First-principles data

* KSbO3-type Bi3Ir3O11, 193Ir Mössbauer spectrum: DFT-r2SCAN Ir Mössbauer ΔEQ 2.78 mm/s, electric field gradient Vzz at Ir 16.2 ×10²¹ V/m², η of the EFG at Ir 0.84